DFT results

We ran ωB97X-D3(BJ) on gaseous SeI4⁻ (doublet, rearranged, anion of: selenium tetraiodide) and found that its minimum Se-I distance is 2.541 Å.